First-principles data

formula & symmetry & system & functional & result \\
\hline
LiNaI$_6$O$_{16}$ & P$\bar{4}$ & - & HSE06@PBE & calculated band gap 4.32 eV \\
CdNiMn$_2$Sb$_2$ & R3m & (10$\bar{1}$0) plane strained biaxially by -1% & DFT-PBEsol & density of states within about 0.2 eV of the Fermi level 0.539 states/eV per atom; spin polarisation near the Fermi level -14.87 %; largest spin moment on one atom 3.831 μB; energy relative to the unstrained cell 1.001 meV/atom; mean in-plane stress, positive in tension -0.749 GPa \\